Computed values

Formula, Space group, Functional, C13 [GPa], C33 [GPa], C44 [GPa], Voigt-Reuss-Hill Poisson ratio ν_VRH, Isotropic aggregate VP [km s⁻¹], Transverse sound velocity vt of the polycrystalline aggregate [km s⁻¹]
rhombohedral CdPbSTe, No. 160, LDA, 10.76, 34.31, 16.16, 0.348, 2.619, 1.266